First-principles data

crystal & symmetry & system & functional & result \\
\hline
Y4Au3Li & P4/mmm & -1.2% biaxial strain in the (001) plane & vdW-DF-C09 & electronic DOS in a window of about ±0.2 eV centered on the Fermi energy 0.687 states/eV per atom; E(ε) − E(0) 2.446 meV per atom; mean in-plane normal stress in the tension-positive convention -1.378 GPa \\
Lu₃SnC & Pm3̄m & - & PBEsol & electronic DOS in a window of about ±0.2 eV centered on the Fermi energy 0.388 states/eV per atom; Drude ħω_p (rms average over x, y and z) 3.400 eV; direction-averaged ρλ 20.66 10⁻¹⁶ Ω m² \\